Within ωB97M-V//ωB97X-D3(BJ), elimination of a neutral H atom from gaseous AlH3(AsH3)⁻ (a loosely bound anionic complex) to form AlH2(AsH3)⁻ (remark: not checked against measurements) is found to have a D(0 K) of 3.28 eV.

Within DFT (r2SCAN), a Ga atom (neighbours O at 1.84, 1.85, 1.87 and 1.89 Å; nearest metal Ga at 2.93 Å; 4.32 Å from the defect) at an O vacancy (charge +1; the missing O was bonded to 3 Ga; nearest metals Ga at 1.7 Å, Ga at 2.1 Å, Ga at 2.4 Å, Ga at 3.2 Å and Ga at 3.4 Å) in glassy Ga2O3 (remark: a learned potential made the glass; this form is never the stable one in HSE06) is found to have a s contribution to the local spin moment in the PAW sphere of 0.003 electrons, an atomic p spin population (PAW sphere) of 0.002 electrons and a d-projected spin population within the atomic PAW sphere of 0.000 electrons.

Within PBEsol ΔSCF on r²SCAN+rVV10 geometries, a surface Hf atom (bonded to 6 O, and to N of the adsorbate; 1.5 Å below the adsorbate-free surface's top heavy atom; one of 2 alike) beside intact adsorbed SiH2(NHtBu)2 on hydroxylated (-111) surface of monoclinic HfO2 with 2.3 terminal and 2.3 bridging OH groups per nm² (adsorption density 0.76 nm⁻²) (remark: its lab check passed, but had no case like this; less sure for a transition metal in a compound) is found to have an EB(Hf 4f7/2) − EB(substrate Hf 4f7/2) of -0.05 eV.

Within DFT-PBEsol, polar orthorhombic (Pca21) Hf0.5Zr0.5O2 with Mg on 9.38% of the cation sites and compensating vacancies on 4.69% of the O sites (stress-free, one quasi-random Zr15Hf14Mg3O61 cell) (remark: not checked against measurements) is found to have a mean electronic dielectric constant of 5.10.